First-principles data

DFT (PBEsol) gives GeYSbS4 in I-4m2 an E_f of -0.86 eV/atom.